First-principles data

r2SCAN+D3(BJ) predicts that IAtCl2 (space group P-1) has a mass density of 4.754 g cm⁻³, a mean distance to the closest neighbouring atom of 2.602 Å, a lattice parameter along the a axis of 5.442 Å, a b-axis lattice constant of 5.766 Å, a cell length c of 9.466 Å and a d_avg (At site to first-shell neighbours) of 2.913 Å. r²SCAN predicts that CaLaPt2Si4 (space group Amm2) has a mass density of 7.367 g cm⁻³, a mean distance to the closest neighbouring atom of 2.615 Å, a lattice parameter along the a axis of 4.184 Å, a b-axis lattice constant of 4.320 Å, a cell length c of 17.00 Å and an average Pt-site bond length (5 nearest neighbors) of 2.439 Å. HSE predicts that ordered Cd0.25Mg0.75Se (space group Pmm2) has a mass density of 3.862 g cm⁻³, a mean distance to the closest neighbouring atom of 2.584 Å, a lattice parameter along the a axis of 4.244 Å, a b-axis lattice constant of 8.480 Å, a cell length c of 5.988 Å and an average Se-site bond length (4 nearest neighbors) of 2.597 Å. GGA-PBEsol predicts that CaZnSb2 (space group I4/mmm) has a mass density of 5.897 g cm⁻³, a mean distance to the closest neighbouring atom of 2.942 Å, a lattice parameter along the a axis of 4.284 Å, a cell length c of 21.41 Å and an average Zn-site bond length (8 nearest neighbors) of 2.891 Å.